DFT results

We ran r2SCAN+rVV10 on orthorhombic RbZnScTe3 in Cmcm and found that its density ρ is 5.04 g/cm^3, its decomposition energy (negative if stable) is -13 meV/atom and its energy of cohesion is 3.55 eV atom⁻¹.
We ran LDA on SrHgPb in P63mc and found that its volume is 28.1 Å³ per atom.
We ran r2SCAN on cubic LiSc2Os in Fm-3m and found that its density ρ is 6.91 g/cm^3, its decomposition energy (negative if stable) is 4 meV/atom, its energy of cohesion is 4.76 eV atom⁻¹ and its total DOS at the Fermi energy is 0.72 per eV per atom.
When rhombohedral Ni3InSnS2 in R-3m is calculated with r2SCAN, the electron-phonon resistivity at 300 K is 23.9 μΩ·cm.